DFT (PBEsol) predicts that MgNi2Al (P4/mmm) (+0.75% uniaxial strain along [110]) has a density of states N(E) averaged over approximately E_F ± 0.2 eV of 0.538 states/eV per atom, a Fermi velocity averaged over the Fermi surface of 4.904 10⁵ m/s, an elastic strain energy of 0.182 meV/atom and an applied uniaxial stress (σ > 0 for tension) of 1.037 GPa.
DFT (r2SCAN) predicts that ZnInGa (P4/nmm, No. 129) has a density of states N(E) averaged over approximately E_F ± 0.2 eV of 0.372 states/eV per atom.
rev-vdW-DF2 gives yttrium hypocarbide electride a density of states N(E) averaged over approximately E_F ± 0.2 eV of 0.908 states/eV per atom and a Fermi velocity averaged over the Fermi surface of 2.204 10⁵ m/s.
hybrid DFT (HSE06) gives Y5Mg (P-6m2, No. 187) (on the lattice of Ca5Mg) a density of states N(E) averaged over approximately E_F ± 0.2 eV of 1.546 states/eV per atom.
LAK gives CaPtPb2O6 (Cmmm) (+1.5% uniaxial strain along [100]) (remark: doubtful: the average over energy may be far from the value at the Fermi level itself, and can even change the other way) a density of states N(E) averaged over approximately E_F ± 0.2 eV of 0.168 states/eV per atom.
DFT (PBEsol) gives Cd2Zn3 (P-3m1) (on the lattice of Au2Zn3) a density of states N(E) averaged over approximately E_F ± 0.2 eV of 0.242 states/eV per atom.
DFT-LDA predicts that VMoNbS6 (Cm, No. 8) (-2% biaxial strain in the (001) plane) has a density of states N(E) averaged over approximately E_F ± 0.2 eV of 0.316 states/eV per atom, an elastic strain energy of 11.45 meV/atom and an average in-plane stress (σ_xx + σ_yy)/2 (tensile > 0) of -5.844 GPa.
LAK gives MoRh3Zn2 (P4/mmm, No. 123) a density of states N(E) averaged over approximately E_F ± 0.2 eV of 0.561 states/eV per atom.
r²SCAN+rVV10 gives Ti2RuCu (Fm-3m, No. 225) a density of states N(E) averaged over approximately E_F ± 0.2 eV of 0.727 states/eV per atom, a Fermi velocity averaged over the Fermi surface of 3.286 10⁵ m/s, an unscreened plasma energy averaged over polarisation directions of 3.905 eV and an orientation-averaged ρλ product of 11.15 10⁻¹⁶ Ω m².
DFT (PBEsol) predicts that MoRh (R-3m) has a density of states N(E) averaged over approximately E_F ± 0.2 eV of 0.906 states/eV per atom, a Fermi velocity averaged over the Fermi surface of 6.035 10⁵ m/s and a structural energy difference relative to the Pmma form of 174.3 meV/atom.
HSE06+D3(BJ) predicts that ZrTe2 (zirconium(IV) telluride) (R-3m, No. 166) (at 1.5 GPa) has a density of states N(E) averaged over approximately E_F ± 0.2 eV of 0.223 states/eV per atom and a Fermi velocity averaged over the Fermi surface of 6.586 10⁵ m/s.
hybrid DFT (HSE06) gives TaNb2TiC4 (P3m1) (remark: doubtful) a density of states N(E) averaged over approximately E_F ± 0.2 eV of 0.352 states/eV per atom.